| Crystal | System | Method | Remark | Result |
|---|---|---|---|---|
| one Pd atom on free-standing monolayer 1T-SnS2 with two S vacancies, one in each face and as close as they can be | at the transition state for passing through | r2SCAN+rVV10 | - | out-of-plane distance from the center plane of the sheet 0.44 Å; Pd Bader charge -0.25 e; Pd magnetic moment (Hirshfeld) 0.00 μB; total spin moment M_tot 0 μB; minimum Pd–S distance 2.40 Å; minimum Pd–Sn distance 2.52 Å |
| one In atom on free-standing graphene with a trivacancy | at the top of the penetration barrier | r2SCAN+rVV10 | - | out-of-plane distance from the center plane of the sheet 1.44 Å; In Bader charge 0.88 e; In magnetic moment (Hirshfeld) 0.56 μB; total spin moment M_tot 1 μB; minimum In–C distance 2.21 Å; E_def of the sheet 0.86 eV |
| single Cr atom on free-standing ML 1T-HfSe2 with a top-bottom Se vacancy pair at the shortest possible separation | at the top of the penetration barrier | r2SCAN+rVV10 | - | out-of-plane distance from the center plane of the sheet 0.31 Å; Cr Bader charge 0.12 e; minimum Cr–Se distance 2.63 Å; minimum Cr–Hf distance 2.73 Å; E_def of the sheet 0.40 eV |
| one Mo atom on suspended single-layer 1H-NbS2 with two vertically aligned S vacancies, one per face | at the site where it adsorbs | rev-vdW-DF2 | the same calculation in r2SCAN+rVV10 missed its lab check | out-of-plane distance from the center plane of the sheet 1.52 Å |
| single Na atom on free-standing ML 1T-PtSe2 with a top-bottom Se vacancy pair at the shortest possible separation | at the site where it adsorbs | r2SCAN+rVV10 | this method missed its lab check | out-of-plane distance from the center plane of the sheet 2.28 Å |
| single W atom on free-standing ML 1T-HfSe2 with a top-bottom Se vacancy pair at the shortest possible separation | at the top of the penetration barrier | r2SCAN+rVV10 | - | out-of-plane distance from the center plane of the sheet 1.04 Å; W Bader charge -0.51 e; minimum W–Hf distance 2.47 Å; minimum W–Se distance 2.65 Å; E_def of the sheet 1.36 eV |
| single Sr atom on freestanding pristine monolayer TaS2 in the 1H phase | at the top of the penetration barrier | rev-vdW-DF2 | - | out-of-plane distance from the center plane of the sheet 0.56 Å; Sr Bader charge 1.34 e; Sr magnetic moment (Hirshfeld) 0.00 μB; total spin moment M_tot 0 μB; minimum Sr–S distance 2.65 Å; minimum Sr–Ta distance 3.21 Å |
| one Fe atom on free-standing graphene with a trivacancy | at the global energy minimum | r2SCAN+rVV10 | - | out-of-plane distance from the center plane of the sheet 0.00 Å; Fe Bader charge 1.19 e; Fe magnetic moment (Hirshfeld) 2.95 μB; total spin moment M_tot 2 μB; minimum Fe–C distance 1.93 Å |
| single Re atom on unsupported 1H-phase TaS2 monolayer with one Ta atom removed | at the site where it adsorbs | rev-vdW-DF2 | the same calculation in r2SCAN+rVV10 missed its lab check | out-of-plane distance from the center plane of the sheet 2.05 Å |
| single Mo adatom on freestanding 1H-MoS2 monolayer with a vertical O_S + O_S substitutional pair | at the site where it adsorbs | r2SCAN+rVV10 | this method missed its lab check | out-of-plane distance from the center plane of the sheet 2.43 Å |
| single Li atom on freestanding 1H-MoS2 monolayer with two adjacent S column vacancies (four S atoms missing) | at the site where it adsorbs | r2SCAN+rVV10 | this method missed its lab check | out-of-plane distance from the center plane of the sheet 2.60 Å |
| single Sr atom on free-standing pristine h-BN monolayer | at the top of the penetration barrier | r2SCAN+rVV10 | - | out-of-plane distance from the center plane of the sheet 0.06 Å; Sr Bader charge 1.49 e; Sr magnetic moment (Hirshfeld) 0.10 μB; total spin moment M_tot 0 μB; minimum Sr–N distance 2.28 Å; minimum Sr–B distance 2.39 Å |
| isolated Li atom on unsupported graphene with a 21.8° tilt GB made up of five- and seven-membered rings | at the site where it adsorbs | r2SCAN+rVV10 | this method missed its lab check | out-of-plane distance from the center plane of the sheet 1.83 Å |
| single Al adatom on freestanding 1H-MoS2 monolayer with a vertical O_S + O_S substitutional pair | at the top of the penetration barrier | r2SCAN+rVV10 | - | out-of-plane distance from the center plane of the sheet 0.97 Å; Al Bader charge 2.42 e; Al magnetic moment (Hirshfeld) 0.09 μB; total spin moment M_tot 1 μB; minimum Al–O distance 1.70 Å; minimum Al–S distance 2.38 Å |
| one Zn atom on free-standing graphene with a divacancy whose 4 rim atoms each carry one H | where it lands | r2SCAN+rVV10 | this method missed its lab check | out-of-plane distance from the center plane of the sheet 3.20 Å |
| one Ar atom on free-standing monolayer h-BN with a four-atom hole (one N and its three neighbours) whose 6 rim atoms are replaced by O | physically adsorbed | r2SCAN+rVV10 | - | vertical distance from the central plane of the sheet 2.33 Å; lateral distance d_lat to the centre of the defect 0.01 Å; Bader charge q on the Ar atom 0.00 e; closest Ar···O contact distance between guest and sheet 3.45 Å; largest shift in position of a sheet atom 0.03 Å; net spin magnetic moment μs 0.00 μB |
| one Pt adatom on freestanding intact graphene with the in-plane lattice expanded by 2% biaxially | at the top of the penetration barrier | r2SCAN+rVV10 | - | out-of-plane distance from the center plane of the sheet 0.53 Å; Pt Bader charge 0.49 e; Pt magnetic moment (Hirshfeld) 0.46 μB; total spin moment M_tot 2 μB; minimum Pt–C distance 1.96 Å; E_def of the sheet 13.54 eV |
| single Cu atom on suspended 1H-MoS2 monolayer with a nearest opposite-face pair of S vacancies at 4% biaxial tension | at the top of the penetration barrier | r2SCAN+rVV10 | - | out-of-plane distance from the center plane of the sheet 0.00 Å; Cu Bader charge -0.48 e; Cu magnetic moment (Hirshfeld) 0.01 μB; total spin moment M_tot 1 μB; minimum Cu–Mo distance 2.27 Å; E_def of the sheet 1.54 eV |
| single Pt atom on freestanding pristine monolayer WSe2 in the 1H phase | at the top of the penetration barrier | r2SCAN+rVV10 | - | out-of-plane distance from the center plane of the sheet 0.30 Å; Pt Bader charge -0.33 e; Pt magnetic moment (Hirshfeld) 0.00 μB; total spin moment M_tot 0 μB; minimum Pt–Se distance 2.42 Å; minimum Pt–W distance 2.48 Å |
| single Li atom on unsupported 1H-phase MoTe2 monolayer with one Mo atom removed | at the top of the penetration barrier | r2SCAN+rVV10 | - | out-of-plane distance from the center plane of the sheet 1.95 Å; Li Bader charge 0.85 e; Li magnetic moment (Hirshfeld) 0.03 μB; total spin moment M_tot 3 μB; minimum Li–Te distance 2.45 Å; E_def of the sheet 0.97 eV |
| individual Mn atom on free-standing graphene with a pore-6 defect (six atoms of one ring removed) and 6 O substitutionals on the rim sites | at the site where it adsorbs | r2SCAN+rVV10 | this method missed its lab check | out-of-plane distance from the center plane of the sheet 0.42 Å |
| single niobium adatom on suspended monolayer PtSe2 (1T polytype) without defects | at the top of the penetration barrier | r2SCAN+rVV10 | - | out-of-plane distance from the center plane of the sheet 0.00 Å; Nb Bader charge 1.63 e; Nb magnetic moment (Hirshfeld) 0.54 μB; total spin moment M_tot 1 μB; minimum Nb–Se distance 2.46 Å; minimum Nb–Pt distance 2.47 Å |
| one Co atom on free-standing pristine monolayer 1H-WSe2 | where it lands | r2SCAN+rVV10 | this method missed its lab check | out-of-plane distance from the center plane of the sheet 2.58 Å |
| one V atom on suspended single-layer 1H-NbS2 with two vertically aligned S vacancies, one per face | at the global energy minimum | rev-vdW-DF2 | a lower state that displaces an atom of the sheet isn't counted; a site away from the opening is lower | out-of-plane distance from the center plane of the sheet 0.29 Å; V Bader charge 1.06 e; V magnetic moment (Hirshfeld) 0.00 μB; total spin moment M_tot 0 μB; minimum V–S distance 2.26 Å; minimum V–Nb distance 2.35 Å |